Simulation summary

Within PBEsol ΔSCF on r2SCAN+rVV10 geometries, a surface Au atom (bonded to 9 Au, and to Mo of the adsorbate; 0.1 Å above the adsorbate-free surface's top heavy atom) beside the adsorbed product of the step MoO2Cl2 → MoO2Cl* + Cl* on clean Au(111) (coverage 0.86 per nm²) (remark: its lab check passed, but had no case like this; the real surface's full reconstruction is left out; the product may have lower forms) is found to have a core-level Au 4f7/2 binding energy (from the Fermi level, calibrated to one measured line) of 83.97 eV and a core-level Au 4f7/2 binding-energy shift (relative to the substrate's own line) of 0.03 eV.